rev-vdW-DF2 run on NH on Pt(111) finished: shortest N–Pt bond length between adsorbate and surface = 2.00 Å, N–H bond distance in the adsorbate = 1.03 Å